Simulation summary

We ran DFT-LDA on a nickel-for-ruthenium substitution (Ni_Ru) (site 3 of 3) in Ru6RhAl7 (space group P4/mmm) (16.7% Ni doping) and found that its density of states within about 0.4 eV of the Fermi level is 0.595 states/eV per atom.
When ScTiSi (space group P4/nmm) is calculated with MS-PBEl, the density of states within about 0.4 eV of the Fermi level is 0.821 states/eV per atom.
We ran r²SCAN on a molybdenum-for-tantalum substitution (Mo_Ta) (site 2 of 2) in Ta3Ti2VC6 (space group P-1) (1 out of 6) and found that its density of states within about 0.4 eV of the Fermi level is 0.350 states/eV per atom.
We ran MS-B86bl on neutral strontium on the magnesium site (Sr_Mg) (site 1 of 3) in SrMg6Al2 (space group P4/mmm) (simulation box of 72 atoms) and found that its density of states within about 0.4 eV of the Fermi level is 0.432 states/eV per atom.
When a phosphorus-for-selenium substitution (P_Se) (site 1 of 7) in W3ReSe7Te (space group Pm) (14.3% P doping) is calculated with HSEsol (remark: doubtful: the average over energy may be far from the value at the Fermi level itself, and can even change the other way), the density of states within about 0.4 eV of the Fermi level is 0.032 states/eV per atom.
We ran r²SCAN on an aluminum-for-silicon substitution (Al_Si) (site 2 of 2) in W2TiSi2C5 (space group P3m1) (1 out of 8) and found that its density of states within about 0.4 eV of the Fermi level is 0.351 states/eV per atom.
We ran r²SCAN on a vanadium-for-chromium substitution in Ti2CrIr (space group Fm-3m) (12.5% V doping) and found that its density of states within about 0.4 eV of the Fermi level is 0.620 states/eV per atom, its spin polarisation near the Fermi level is -72.95 %, its net spin moment of the cell is 7.659 μB and its largest spin moment on one atom is 2.179 μB.
We ran DFT-LDA on a titanium-for-niobium substitution (Ti_Nb) in beta-diniobium carbide (space group P-31m) (1 out of 18) and found that its density of states within about 0.4 eV of the Fermi level is 0.550 states/eV per atom.